DFT results

formula  theory  distance between the Ta and F atoms of the reacting bond in the first reactant [angstrom]  Mayer bond index for the Ta-F bond that reacts in the first reactant  Ta Hirshfeld charge (first reactant) [e]  length of the boron–hydrogen bond that reacts in the second reactant [angstrom]  Mayer bond order of the second reactant's reacting boron–hydrogen bond  q_Hirshfeld(B) in reactant 2 [e]
ligand redistribution TaH₂F₃(g) + BH₃(g) → TaH₃F₂(g) + BH₂F(g)  ωB97X-D3(BJ)  1.87  1.06  0.84  1.20  0.98  0.18